Simulation summary

rhombohedral Sc2FeVO6 (R3, #146); HSE06 (remark: doubtful: it includes the strain energy of another functional's geometry); E_f -3.0 eV per atom
trigonal TaWV2S8 (P3m1, #156); r2SCAN+D3(BJ); E_f -1.1 eV per atom
rhombohedral InGa3P3As (R3m, #160); SCAN (remark: doubtful: it includes the strain energy of another functional's geometry); E_f -0.4 eV per atom
D019 Ti3In (P63/mmc, #194); optB86b-vdW; E_f -0.2 eV per atom
tetragonal La2Au3Al4Ge (P-4m2, #115); HSE06 (remark: doubtful: it includes the strain energy of another functional's geometry); E_f -0.8 eV per atom
cubic MgCd3Po4 (P-43m, #215); PET-MAD-S 1.6+D3(BJ) (machine-learned potential); E_f -0.4 eV per atom
AuSbO2 (R-3m); r²SCAN (remark: doubtful); E_f -0.6 eV per atom
hexagonal GdPd2Ga3 (P6/mmm, #191); SevenNet-l3i5 (machine-learned potential); E_f -0.8 eV per atom
Re3Pt (Pm-3m); SevenNet-l3i5 (machine-learned potential); E_f 0.0 eV per atom
TiPt3Ag2 (Cmmm); PET-OMAD-S (machine-learned potential); E_f -0.4 eV per atom
tetragonal Pb4HgTe5 (I4/mmm, #139); HSE06 (remark: doubtful: it includes the strain energy of another functional's geometry); E_f -0.4 eV per atom
Pt2Zn (P63/mmc); PET-OMat-S (machine-learned potential); E_f -0.3 eV per atom